DFT results

We ran SG4 on BaAlGeF (space group P4/nmm) and found that its cell volume per atom is 21.4 Å3/atom. When Ga4P3Bi (space group No. 121) is calculated with HSE06, the cell volume per atom is 22.7 Å3/atom. We ran mBEEF on Pd3Pt2Si4 (space group No. 156) and found that its cell volume per atom is 15.7 Å3/atom. We ran PBEsol on AuAg7 (space group No. 12) and found that its cell volume per atom is 16.7 Å3/atom.